Computed values

Compound; Case; Functional; Remark; Change in apparent activation energy relative to the clean surface, both measured from the gas phase [eV]
splitting of surface-bound CH3CH2I into surface-bound CH3CHI and H on the molybdenum (110) surface already carrying 2.3 ethylcyclopentadienyl ligands per square nanometer; periodic surface cell of 1.75 square nanometres; r2SCAN+rVV10//rev-vdW-DF2; "the same calculation in rev-vdW-DF2 missed its lab check on clean surfaces' barriers; the clean surface's value is doubtful; a reactant or product has no intact minimum; the clean surface's cell may differ in width; further bonds break past the saddle"; 1.38
the reaction H2O* → OH* + H* on Ru(0001) precovered with 1.3 cod per nm²; 1.59 nm² cell, cod: 1,5-cyclooctadiene; rev-vdW-DF2; "this method missed its lab check on clean surfaces' barriers; the clean surface's cell may differ in width"; -0.06
SiH3CH3* ⟶ SiH2CH3* + H* on a 6.3 nm⁻² Cl-precovered, Si-terminated PtSi(011) surface (b < a < c); periodic surface cell of 1.58 square nanometres; rev-vdW-DF2; "this method missed its lab check on clean surfaces' barriers; the surface itself rearranges; it binds differently on the clean surface"; 0.27
reaction Rh(acac)(cod)* → Rh(cyclo[CH2CH2CHCHCH2CHCHCH])(acac)* + H* on Rh(211) precovered with 7.3 CO per nm²; 1.78 nm² cell, acac: acetylacetonate, cod: 1,5-cyclooctadiene; r2SCAN+rVV10//rev-vdW-DF2; "the same calculation in rev-vdW-DF2 missed its lab check on clean surfaces' barriers; the slab's lower magnetic state isn't used; it binds differently on the clean surface"; 2.48
reaction SiH* → H* + Si* on Si-terminated Mo3Si(110) precovered with 4.4 Cl per nm²; periodic surface cell of 1.35 square nanometres; r2SCAN+rVV10//rev-vdW-DF2; "the same calculation in rev-vdW-DF2 missed its lab check on clean surfaces' barriers; the clean surface's value is doubtful"; -0.07
reaction Rh(CH2CHCH2)(CO)2* → Rh(CO)2* + CH2CHCH2* on Si-terminated MnP-type RhSi(011) (axes b < a < c) precovered with 7.6 I per nm²; periodic surface cell of 1.58 square nanometres; rev-vdW-DF2; "this method missed its lab check on clean surfaces' barriers; the surface itself rearranges; the layer rearranges into a higher form than its reference, and a lower one may exist; only an estimate, as no saddle converged; it binds differently on the clean surface"; 4.40
HF* → F* + H* bond scission on Al-terminated Al3Ta (110) pre-covered with 17.2 F nm⁻²; periodic surface cell of 1.4 square nanometres; RPBE//rev-vdW-DF2; "the layer has a lower arrangement that the search missed; the surface itself rearranges; counts from the reactant's rearranged layer; the top may be too high, as its layer is in a higher form than the reactant's; may include a further rebuilding of the surface; the layer is metastable; it binds differently on the clean surface"; 1.32
the reaction Ni(Me-amd)* → Ni* + Me-amd* on Si-terminated NiSi2(111) precovered with 15.6 Ni per nm²; 1.15 nm² cell, Me-amd: N,N'-dimethylacetamidinate; rev-vdW-DF2; "this method missed its lab check on clean surfaces' barriers; the saddle has no imaginary mode on a rigid slab; the clean surface was searched harder than the layer"; 0.30
the reaction Ir(CH2CHCH2)3* → Ir(CH2CHCH2)2* + CH2CHCH2* on Ir(111) precovered with 3.7 CH3C per nm²; 1.61 nm² cell; RPBE//rev-vdW-DF2; "it binds differently on the clean surface; the clean surface's cell may differ in width; the clean surface's value is doubtful"; 1.22
reaction AlH(CH3)2* → AlH(CH3)* + CH3* on Al-terminated RuAl(100) precovered with 2.5 Me-amd per nm²; 1.61 nm² cell, Me-amd: N,N'-dimethylacetamidinate; rev-vdW-DF2; "this method missed its lab check on clean surfaces' barriers; the clean surface's cell may differ in width"; 0.56
reaction TiCpCl3* → TiCpCl2* + Cl* on Al-terminated γ-TiAl(110) precovered with 17.5 Al per nm²; periodic surface cell of 1.37 square nanometres; RPBE//rev-vdW-DF2; "it binds differently on the clean surface; the clean surface's value is doubtful"; 0.02
reaction SiH3N(CH3)2* → N(CH3)2* + SiH3* on Si-terminated CoSi2(111) precovered with 3.4 acac per nm²; 1.49 nm² cell, acac: acetylacetonate; RPBE//rev-vdW-DF2; "the layer has a lower arrangement that the search missed; the surface itself rearranges; counts from the reactant's rearranged layer; the top may be too high, as its layer is in a higher form than the reactant's; it binds differently on the clean surface; the clean surface's cell may differ in width; the clean surface's value is doubtful"; 3.14